GaCuSc2 (space group Fm-3m, cubic) / r2SCAN / elastic constant (C11) 141 GPa / elastic constant (C12) 68.3 GPa / elastic constant (C44) 67.3 GPa
Re2Hf (space group P63/mmc, hexagonal) / r2SCAN / elastic constant (C11) 382 GPa / elastic constant (C12) 244 GPa / elastic constant (C13) 202 GPa / elastic constant (C33) 427 GPa / elastic constant (C44) 81.5 GPa
Ga3InIr2Ca2 (space group Cm, monoclinic) / r2SCAN / elastic constant (C11) 85.9 GPa / elastic constant (C12) 41.8 GPa / elastic constant (C13) 36.0 GPa / elastic constant (C22) 114 GPa / elastic constant (C23) 87.5 GPa / elastic constant (C33) 99.0 GPa
Ag2Ca2Ba (space group P21/m, monoclinic) / r2SCAN / elastic constant (C11) 39.8 GPa / elastic constant (C12) 18.9 GPa / elastic constant (C13) 18.9 GPa / elastic constant (C22) 38.2 GPa / elastic constant (C23) 23.9 GPa / elastic constant (C33) 30.6 GPa
ScZrAu2Zn2 (space group P-3m1) / r2SCAN / elastic constant (C11) 228 GPa / elastic constant (C12) 92.7 GPa / elastic constant (C13) 80.5 GPa / elastic constant (C33) 116 GPa / elastic constant (C44) 24.6 GPa / elastic constant (C14) 1.7 GPa
VTi2ScO6 (space group P1, triclinic) / r²SCAN+U / elastic constant (C44) 88.3 GPa / elastic constant (C55) 90.4 GPa / elastic constant (C66) 70.8 GPa / elastic constant (C14) 8.5 GPa / elastic constant (C15) 8.1 GPa / elastic constant (C16) -8.0 GPa
Ta2ScC3 (space group Immm, orthorhombic) / r2SCAN / elastic constant (C11) 565 GPa / elastic constant (C12) 120 GPa / elastic constant (C13) 163 GPa / elastic constant (C22) 622 GPa / elastic constant (C23) 113 GPa / elastic constant (C33) 560 GPa
VSbF5 (space group C2/c, monoclinic) / r²SCAN+U / elastic constant (C46) -3.7 GPa
Bi3ReO8 (space group I213) / r2SCAN / elastic constant (C11) 68.4 GPa / elastic constant (C12) 28.4 GPa / elastic constant (C44) 23.6 GPa
SnAs2O7 (space group P21/c, monoclinic) / r2SCAN / elastic constant (C46) 8.7 GPa
C13H15AlN2 (space group P-1, triclinic) / r²SCAN+rVV10 / elastic constant (C44) 9.4 GPa / elastic constant (C55) 6.2 GPa / elastic constant (C66) 4.8 GPa / elastic constant (C14) 1.2 GPa / elastic constant (C15) -1.5 GPa / elastic constant (C16) -1.0 GPa
SnPd2La2P (space group P-6m2, hexagonal) / r2SCAN / elastic constant (C11) 147 GPa / elastic constant (C12) 94.1 GPa / elastic constant (C13) 56.7 GPa / elastic constant (C33) 106 GPa / elastic constant (C44) 33.0 GPa
Sr5(PO4)3F (space group P63/m) / r2SCAN / elastic constant (C11) 138 GPa / elastic constant (C12) 53.6 GPa / elastic constant (C13) 52.2 GPa / elastic constant (C33) 161 GPa / elastic constant (C44) 40.1 GPa
GaNb6C4 (space group Cmcm, orthorhombic) / r2SCAN / elastic constant (C11) 424 GPa / elastic constant (C12) 171 GPa / elastic constant (C13) 146 GPa / elastic constant (C22) 382 GPa / elastic constant (C23) 155 GPa / elastic constant (C33) 405 GPa
Ni13Y4C4 (space group Cmmm, orthorhombic) / r2SCAN / elastic constant (C11) 283 GPa / elastic constant (C12) 141 GPa / elastic constant (C13) 101 GPa / elastic constant (C22) 265 GPa / elastic constant (C23) 110 GPa / elastic constant (C33) 283 GPa
C12H10BiBr3N2 (space group P-1) / r²SCAN+rVV10 / elastic constant (C24) -1.8 GPa / elastic constant (C25) -1.4 GPa / elastic constant (C26) 24.6 GPa / elastic constant (C34) 1.4 GPa / elastic constant (C35) -0.5 GPa / elastic constant (C36) -3.5 GPa
Ta2SrBa3O9 (space group P-3m1, trigonal) / r2SCAN / elastic constant (C11) 217 GPa / elastic constant (C12) 77.0 GPa / elastic constant (C13) 76.5 GPa / elastic constant (C33) 123 GPa / elastic constant (C44) 68.2 GPa / elastic constant (C14) -12.8 GPa
SnSc2S (space group R3m, rhombohedral) / r2SCAN / elastic constant (C11) 137 GPa / elastic constant (C12) 47.1 GPa / elastic constant (C13) 62.2 GPa / elastic constant (C33) 164 GPa / elastic constant (C44) 58.9 GPa / elastic constant (C14) -9.1 GPa
ZnFeZr6 (space group I4/mmm, tetragonal) / r2SCAN / elastic constant (C11) 145 GPa / elastic constant (C12) 80.0 GPa / elastic constant (C13) 82.5 GPa / elastic constant (C33) 130 GPa / elastic constant (C44) 55.5 GPa / elastic constant (C66) 52.6 GPa
Ga9Pt2Ho3 (space group Immm, orthorhombic) / r2SCAN / elastic constant (C44) 74.7 GPa / elastic constant (C55) 83.8 GPa / elastic constant (C66) 38.9 GPa
Zn4SrBa (space group Imm2, orthorhombic) / r2SCAN / elastic constant (C11) 59.8 GPa / elastic constant (C12) 20.1 GPa / elastic constant (C13) 31.1 GPa / elastic constant (C22) 66.0 GPa / elastic constant (C23) 24.2 GPa / elastic constant (C33) 43.7 GPa
ZnZr8C4 (space group I4/m, tetragonal) / r2SCAN / elastic constant (C11) 161 GPa / elastic constant (C12) 128 GPa / elastic constant (C13) 67.0 GPa / elastic constant (C33) 275 GPa / elastic constant (C44) 76.6 GPa / elastic constant (C66) 77.3 GPa
WCoLaNaO6 (space group P21, monoclinic) / r²SCAN+U / elastic constant (C46) -0.9 GPa
SmCsS2 (space group R-3m, rhombohedral) / r²SCAN+rVV10 / elastic constant (C11) 84.6 GPa / elastic constant (C12) 23.8 GPa / elastic constant (C13) 26.9 GPa / elastic constant (C33) 87.4 GPa / elastic constant (C44) 26.8 GPa / elastic constant (C14) 10.5 GPa